{"compound": "Zn6Cd2SeTe7", "space_group": "Pmm2", "method": "DFT-PBEsol", "electron effective mass [m_e]": 0.08}
{"compound": "KLiMgO2", "space_group": "C2/m", "system": "neutral oxygen vacancy (VO) (5-fold site), 30-atom cell, from the pure elements", "method": "SCAN", "remark": "doubtful: it includes the strain energy of another functional's geometry", "formation energy [eV]": 7.0}